Calculated properties

[PBEsol ΔSCF on r2SCAN+rVV10 geometries] bare amorphous HfO2, C atom (in C2H5O; bonded to 2 H, O and C) of reacted EtOH (split into C2H5O (on Hf) and H (on O)), coverage 0.84 per nm² (remark: its lab check passed, but had no case like this; one small patch, and a learned potential made the glass; other products may be lower): C 1s core-level binding energy (CLBE, from the surface's pre-adsorption vacuum level, aligned to one measured peak) = 291.62 eV
[PBEsol ΔSCF on r2SCAN+rVV10 geometries] bare monoclinic ZrO2(-111), C atom (bonded to 2 H, C and Al; C-C 1.54 Å, C-Al 1.98 Å) of intact adsorbed AlEt3, coverage 0.75 per nm² (remark: its lab check passed, but had no case like this): C 1s core-level binding energy (CLBE, from the surface's pre-adsorption vacuum level, aligned to one measured peak) = 288.13 eV
[PBEsol ΔSCF on r2SCAN+rVV10 geometries] bare Mo(110) surface, C atom (bonded to H and 2 C, and to Mo of the surface; C-C 1.44 to 1.45 Å, C-surface Mo 2.61 Å) of intact adsorbed NiCp2, adsorbed at an areal density of 0.89/nm² (remark: its lab check passed, but had no case like this; partly dissociated, with a bond stretched by over 18%; at best metastable, as a reacted form is lower): BE(C 1s) relative to the Fermi edge with single-line experimental calibration = 284.56 eV
[HSE06 ΔSCF on r2SCAN+rVV10 geometries] amorphous SiO2 with 4.1 F per nm², C atom (bonded to H, 2 C and Hf; one of 5 alike) of intact adsorbed HfCp(NMe2)3, coverage 0.69 per nm² (remark: its lab check passed, but had no case like this; one small patch, and a learned potential made the glass; the surface is metastable, as it has a lower form): C 1s core-level binding energy (CLBE, from the surface's pre-adsorption vacuum level, aligned to one measured peak) = 290.54 eV
[HSE06 ΔSCF on r2SCAN+rVV10 geometries] amorphous Si3N4 terminated with 4.3 F and 4.3 NH per nm², C atom (bonded to 2 C and N) of intact adsorbed aniline, adsorbed at an areal density of 0.86/nm² (remark: its lab check passed, but had no case like this; one small patch, and a learned potential made the glass; the surface is metastable, as it has a lower form): C 1s core-level binding energy (CLBE, from the surface's pre-adsorption vacuum level, aligned to one measured peak) = 291.32 eV